According to LDA, carbon-doped polar orthorhombic HfO2 (space group Pca2_1), C on 1.56% of anion sites, compensating V_O on 1.56% of O sites (mechanically free Hf32CO62 cell, single-domain switching, spacer layers turning polar and polar layers nonpolar) (remark: not checked against measurements) has an energy difference between the reversed and initial states at fixed dopant positions of 15.0 meV per formula unit and a P_sp (half the switching charge along c) of 52.2 μC/cm2.

According to r²SCAN, polar o-Hf0.5Zr0.5O2 co-doped on the cation sublattice with La (6.25%) and Ta (6.25%) (uniform switching through the tetragonal structure, (001) film, ε_biax = +2%, one quasirandom Hf14Zr14La2Ta2O64 cell) (remark: not checked against measurements) has an energy difference between the reversed and initial states at fixed dopant positions of -7.8 meV per formula unit and a P_sp (half the switching charge along c) of 37.4 μC/cm2.

According to r2SCAN+rVV10, polar orthorhombic (Pca21) HfO2 with Tm on 6.25% of the cation sites and compensating vacancies on 1.56% of the O sites (zero stress, single Hf30Tm2O63 SQS cell, homogeneous polarization switching with polar and spacer layers interchanged) (remark: not checked against measurements) has an energy difference between the reversed and initial states at fixed dopant positions of 14.6 meV per formula unit and a P_sp (half the switching charge along c) of 49.8 μC/cm2.

According to GGA-PBEsol, polar Pca2₁ ZrO2 with cation-site Nb and anion-site N fractions of 6.25% and 3.12% respectively (zero stress, single Zr30Nb2O62N2 SQS cell, homogeneous polarization switching with polar and spacer layers interchanged) (remark: not checked against measurements) has an energy difference between the reversed and initial states at fixed dopant positions of 5.4 meV per formula unit and a P_sp (half the switching charge along c) of 55.3 μC/cm2.